First-principles data

[PBEsol on HSE06 geometries] AlN (aluminum nitride), Al-site B paired with a missing Al atom, charge -2, spin 1/2, about C1 symmetry, nucleus: Al with 4 N at 1.88 to 1.94 Å, 1.94 Å from the atom with the most spin (remark: the isotropic part lacks core polarization): ²⁷Al Fermi contact coupling A_iso = -22.5 MHz, b(²⁷Al) = (A_∥ − A_iso)/2 = 0.68 MHz
[DFT-r2SCAN] Ti5Si3 (pentatitanium trisilicide) in #193, Pt interstitial (remark: not checked against measurements; a lower electronic state may exist): dissolution energy of Pt, referenced to bulk Pt = 0.19 eV
[PBEsol ΔSCF on r2SCAN+rVV10 geometries] bare (110) face of RuAl, surface Al atom (bonded to 6 Ru and 3 Al, and to O of the adsorbate; level with the adsorbate-free surface's top heavy atom; one of 2 alike) beside intact adsorbed acetone, surface coverage 1.00 nm⁻² (remark: its lab check passed, but had no case like this; its calibration, in a metal, may not carry over): BE(Al 2p3/2) relative to the Fermi edge with single-line experimental calibration = 72.30 eV
[CCSD(T)//ωB97X-D3(BJ)] gas-phase reaction e + Si(NC4H8) → Si⁺ + NC4H8 + 2e, ligand: pyrrolidino (remark: not checked against measurements): thermochemical threshold E_th(0 K) = 12.01 eV
[r2SCAN+rVV10] Y-doped m-Hf0.5Zr0.5O2 (P21/c), 12.5 cat% Y, with 3.12% compensating O vacancies, on a (111) polar-phase template at +2% epitaxial strain, in its own energetically favored orientation, one Hf14Zr14Y4O62 quasirandom configuration: crystal volume per cation-sublattice site = 34.33 Å³, σ_in-plane, mean (+ tensile, − compressive) = -2.0 GPa
[HSE06 + one-dimensional multiphonon theory] Si (silicon), substitutional Ga impurity paired with the C interstitial, total magnetic moment 1 μB for q = 0 and 0 μB for q = -1, metastable configuration at q = 0 (remark: other routes probably dominate; such values missed their lab check badly, and real capture can be far faster): electron capture cross section by direct multiphonon emission at 300 K for the defect in charge state 0 = 4.5e-18 cm², electron capture cross section by direct multiphonon emission at 150 K for the defect in charge state 0 = 6.1e-19 cm², electron capture cross section by direct multiphonon emission at 450 K for the defect in charge state 0 = 2e-17 cm², C_n (300 K, direct multiphonon capture, defect charge q = 0 before capture) = 9.2e-11 cm³/s, activation energy of the electron capture cross-section near 300 K, charge state 0 = 0.09 eV
[ωB97X-D3(BJ)] gaseous CH3CO⁺, singlet, cation of: acetyl radical: ZPE correction = 1.226 eV, lowest harmonic frequency = 424 cm⁻¹, highest normal-mode frequency (harmonic) = 3139 cm⁻¹
[r2SCAN on HSE06 geometries] beta-silicon nitride, N-site C paired with Si-site C, charge 0, spin 1/2, on the N site with 3 Si at a mean 1.73 Å, about Cs symmetry, nucleus: C with 1 C at 1.55 Å and 2 Si at 1.86 Å, part of the defect and with the most spin (remark: in a test radical the isotropic part was over 25% off the all-electron value): ¹³C isotropic hyperfine parameter a_iso = 140 MHz, ¹³C anisotropic hyperfine parameter b (A∥ = a + 2b) = 71.8 MHz
[DFT (LDA)] a bilayer of α-In2Se3 (fourfold side down) on α-In2Se3 (fourfold side up) in AcBbA BcCaB stacking, at +1% biaxial strain, sites lettered from the bottom, anions in capitals (remark: not checked against measurements; a layer's own planes slip at some shifts, so it may keep its form only by symmetry): energy of the valence band top measured from the vacuum level above = -6.541 eV, CB edge position vs. top vacuum level = -6.084 eV
[r2SCAN-D4//ωB97X-D3(BJ)] gas-phase dissociative ionization e⁻ + ZnEt(NMe2) → Zn(NMe2)⁺ + C2H5 + 2 e⁻ (remark: not checked against measurements): thermochemical threshold E_th(0 K) = 9.89 eV
[DFT-r2SCAN] amorphous InGaZnO4 of low density (4.75 g/cm³), Zn atom (bonded to 4 O; 3.51 Å from the defect) at an O vacancy holding one H (charge +1; as H on metal; the missing O was bonded to 1 In and 2 Ga; nearest metals In at 2.0 Å, Ga at 2.7 Å, Ga at 2.9 Å, Zn at 3.2 Å and Zn at 3.3 Å) (remark: not checked against measurements; a learned potential made the glass; includes a lasting rearrangement of the glass; without the cell's charged background, about 0.2 eV higher per unit of positive charge; with the core hole its sign may differ): initial-state Zn 1s core-level shift (CLS) from the mean Zn binding energy in the defect-free film = 0.10 eV, Zn 1s binding energy shift in the initial-state approximation, relative to the same atom without the defect = -0.12 eV
[rev-vdW-DF2] H2O adsorbed on bare Al(111), coverage 0.91 per nm², intact (remark: the same calculation in r2SCAN+rVV10 missed its lab check): binding energy to the surface (negative if bound) = -0.37 eV